Calculated properties

Task: estimate the MS2 result for a TlSbO₄(010) slab [Cmmm] (10.8 Å film) (remark: doubtful: it includes the strain energy of another functional's geometry).
Answer: E_surf 0.42 J/m²